Crystal, Symmetry, System, Functional, Remark, A_iso(⁶⁹Ga) [MHz], Axial hyperfine coupling constant b of ⁶⁹Ga (with A∥ = a + 2b) [MHz]
wurtzite GaN, P63mc, "Cr on Ga's site, charge +1, spin 1, about C3v symmetry, nucleus: Ga with 4 N at 1.93 to 2.00 Å, 3.18 Å from the atom with the most spin, mean of 3 alike", DD-PBE0 on HSE06 geometries, the isotropic part lacks core polarization, 27.9, 1.88